Simulation summary

CoAl6 (Immm), (010) surface, 3.8 Å film by r2SCAN (remark: doubtful: it includes the strain energy of another functional's geometry) -> specific surface energy 1.2 J/m²